First-principles data

| formula | symmetry | system | functional | remark | ¹⁷O principal hyperfine coupling constant (smallest in magnitude) [MHz] | ¹⁷O principal hyperfine coupling constant (middle by magnitude) [MHz] | largest-magnitude principal value of the ¹⁷O hyperfine tensor [MHz] | core-polarization contribution to the ¹⁷O isotropic hyperfine coupling constant [MHz] |
|---|---|---|---|---|---|---|---|---|
| alpha-aluminium oxide | R3̄c | Au dopant on an Al site, charge -1, spin 1/2, about C1 symmetry, nucleus: O with 3 Al at 1.78 to 1.90 Å and 1 Au at 2.42 Å, 2.42 Å from the atom with the most spin | DFT-HSE06 | - | 6.35 | 6.38 | 8.11 | -0.86 |
| β-Ga2O3 | C2/m | Sr on Ga's site, charge +2, spin 3/2, on the Ga site with 6 O at a mean 2.00 Å, about Cs symmetry, nucleus: O with 3 Ga at 1.87 to 2.09 Å, 2.33 Å from the atom with the most spin, mean of 2 alike | DFT-HSE06 | a lower, rearranged state exists; a state with opposed spins is lower; the ground state is unsure | -5.11 | -5.31 | -66.4 | 17.5 |
| monoclinic hafnium dioxide | - | Br dopant on an O site, charge +2, spin 1/2, on the O site with 3 Hf at a mean 2.08 Å, about C1 symmetry, nucleus: O with 3 Hf at 2.12 to 2.30 Å and 1 Br at 2.34 Å, with the most spin | DFT-HSE06 | this charge is never the stable one | 39.6 | 40.6 | -238 | 80.0 |
| cubic magnesia (MgO) | Fm3̄m | Na dopant on a Mg site, charge 0, spin 1/2, about Cs symmetry, nucleus: O with 5 Mg at 2.02 to 2.12 Å and 1 Na at 2.21 Å, 3.09 Å from the atom with the most spin, mean of 2 alike | DFT-HSE06 | HSE06, which gave the structure, may spread the hole too far; its structure isn't quite that of the measured centre | 4.24 | 4.26 | -15.4 | 5.41 |